Simulation summary

Task: estimate the rev-vdW-DF2//r2SCAN+rVV10 result for the reaction SiH2CH3* + H* → SiH2* + CH4(g) (elimination from an adsorbed fragment; the group's CH3 leaves with the other site's H) at the two atoms of one dimer (Ge-SiH2CH3 and Ge-H) on otherwise H-saturated Si(001)(2×1) (2.36 nm² supercell) (remark: not checked against measurements; the path's product lies well above the lowest).
Answer: E<sub>b</sub>,rev referenced to the adsorbed products 0.94 eV

Q: What does r2SCAN with a full core hole give for an O atom (neighbours Ga at 1.95 Å (which has 4 O), In at 2.15 Å (5 O), In at 2.20 Å (5 O), In at 2.31 Å (5 O)) in InGaZnO<sub>4</sub> in the amorphous state (melt-quench model no. 1, without defects, 1 eV smearing, energy calibration from the experimental ZnO peak position) (remark: such values missed their lab check; a learned potential made the glass)?
A: The O K-edge absorption onset at a cross section of 0.25 Mb is 532.15 eV, the centre of gravity of the oxygen K-edge X-ray absorption spectrum over 528–548 eV is 538.49 eV, the oxygen K-edge absorption peak energy (1st of 3 peaks) is 533.6 eV, the O K-edge absorption peak energy (2nd of 3 peaks) is 541.7 eV and the O K-edge XANES peak position (peak 3 of 3) is 545.6 eV.